{"compound": "Mg3Pd2AuGa3", "space_group": "P-62m", "system": "In on the Mg site (In_Mg), 1 in every 9 substituted", "method": "OFR2", "remark": "doubtful: it includes the strain energy of another functional's geometry", "energy of substitution [eV]": 0.46}
{"compound": "V8O", "space_group": "P42/mnm", "method": "r2SCAN", "bulk modulus B0 [GPa]": 210}
{"compound": "Ba4AsSe2 (110)", "space_group": "Cmcm", "system": "8.7-Å-thick slab", "method": "r2SCAN", "remark": "doubtful: the gap is so narrow that the bands may be crossed or inverted", "computed Eg (direct) [eV]": 0.186}
{"compound": "Pt2Au (0001)", "space_group": "P-3m1", "system": "7.0-Å-thick slab", "method": "rVV10+SOC", "remark": "doubtful", "electronic density of states near the Fermi level (within about 0.2 eV) [states/eV per atom]": 1.230}
{"compound": "RhPd5", "space_group": "Cmmm", "system": "(010) surface, 17.4 Å film", "method": "HSE06", "electron work function [eV]": 5.01}
{"compound": "FeCuSb2Te2", "space_group": "Pmc21", "method": "LDA", "remark": "not the ground state; doubtful: it includes the strain energy of another functional's geometry", "mixing enthalpy with respect to Pnma CuSbTe and Pnma FeSbTe [meV atom⁻¹]": 10.36}
{"compound": "SrBi2O6", "space_group": "P-31m", "system": "Au on the Bi site (Au_Bi), 1 in every 6 substituted", "method": "r2SCAN", "energy of substitution [eV]": 3.26}
{"compound": "LiYbCu2P2 (10-10)", "space_group": "P-3m1", "system": "13.6-Å-thick slab", "method": "SevenNet-0 (machine-learned potential)", "γ_surf [J/m2]": 1.27}
{"compound": "VIr8", "system": "thin (110)-oriented layer, ~11 Å thick ({100} of the parent cubic lattice), outermost Ir replaced by Co", "method": "SOGGA", "net magnetization [μB per atom]": 0.51}
{"compound": "PtSnS", "space_group": "Pca21", "method": "r2SCAN", "electron band mass [m0]": 0.22}
{"compound": "SrO3", "space_group": "Aea2", "method": "PBEsol", "cell volume per atom [Å^3/atom]": 14.1}
{"compound": "AgZn5", "space_group": "P-62m", "system": "neutral Zn vacancy (next to 2 Ag and 10 Zn), 36-atom cell, Zn-rich", "method": "r2SCAN+rVV10", "remark": "doubtful", "energy of formation [eV]": 0.36}
{"compound": "Ti2SnN", "system": "thin (11-20)-oriented layer, around 8 Å in thickness, indices relative to the ordered structure's axes, outermost Sn exchanged for Pb", "method": "r2SCAN", "electronic density of states near the Fermi level (within about 0.2 eV) [states/eV per atom]": 0.593}
{"compound": "6R-TaSe2", "system": "Ru on the Ta site (Ru_Ta) (site 1 of 2), 1 in every 8 substituted", "method": "rVV10", "remark": "doubtful: the cells may differ in a second way, such as a distortion that only some of them made, so their differences needn't come from the stated change", "electronic density of states near the Fermi level (within about 0.4 eV) [states/eV per atom]": 0.468}
{"compound": "PtBi2Se (11-20)", "space_group": "R-3m", "system": "4.0-Å-thick slab", "method": "r2SCAN", "mean NN distance [Å]": 2.691, "geometric slab thickness excluding atomic radii [Å]": 2.297, "shortest nearest-neighbor distance [Å]": 2.678}
{"compound": "CoPtCu", "space_group": "P4mm", "method": "HSE06", "electronic density of states near the Fermi level (within about 0.2 eV) [states/eV per atom]": 0.342, "electron spin polarization in an energy window around EF [%]": -28.27, "maximum spin magnetic moment on a single atom [μB]": 2.255}
{"compound": "PtGaAl4 (110)", "space_group": "I41/amd", "system": "10.5-Å-thick slab", "method": "r2SCAN+SOC", "electron work function [eV]": 4.56}
{"compound": "Ti3Mo3Al2 (10-10)", "space_group": "R32", "system": "8.1-Å-thick slab", "method": "HSE06", "electron work function [eV]": 3.93}
{"compound": "Rb2BaO2", "space_group": "C2/m", "system": "Y on the Ba site (Y_Ba), 1 in every 7 substituted", "method": "SOGGA11", "remark": "doubtful", "total magnetic moment per cell [μB]": 0.000, "maximum spin magnetic moment on a single atom [μB]": 0.000}
{"compound": "InGaAl3Sb5", "space_group": "Cm", "system": "(010) surface, 6.6 Å film", "method": "HSE06", "computed band gap Eg [eV]": 0.63}
{"compound": "Ba2PtSi (11-20)", "space_group": "R3m", "system": "8.6-Å-thick slab", "method": "r2SCAN", "electronic density of states near the Fermi level (within about 0.2 eV) [states/eV per atom]": 1.014}
{"compound": "Ti2Pt2GeSi", "space_group": "Pm", "system": "Sb on the Si site (Sb_Si) (site 3 of 4), 1 in every 8 substituted", "method": "PBEsol", "computed largest spacing between adjacent energy levels near the Fermi level [eV]": 0.884, "computed HOMO-LUMO energy gap ΔEHL [eV]": 0.000}
{"compound": "SrAsH (110)", "space_group": "P21/m", "system": "9.5-Å-thick slab", "method": "r2SCAN", "electron affinity [eV]": 2.50}
{"compound": "Ru2NiCuAl4", "space_group": "I4mm", "method": "SevenNet-0 (machine-learned potential)", "C44 [GPa]": 46.65, "ν_VRH": 0.396, "isotropic aggregate VP [km s⁻¹]": 5.468, "polycrystalline transverse sound velocity [km s⁻¹]": 2.272, "Debye characteristic temperature from elastic data [K]": 325.1}